First-principles data

Compound; Symmetry; Case; Theory; Remark; Energy relative to the R3 ordering [meV/atom]
Mg2TiSiO6; R-3; R-3 order with 0% unlike pairs; rigid-ion Morse (force field); -; 0.718
GaAl3O6; R-3; R-3 order with 12% unlike pairs; DFT (LDA); doubtful: it includes the strain energy of another functional's geometry; 1.380
In3ScO6; R-3; R-3 order with 12% unlike pairs; DFT (LDA); doubtful: it includes the strain energy of another functional's geometry; -7.706
In3GaO6; R-3; R-3 order with 50% unlike pairs; DFT-PBEsol; -; 7.210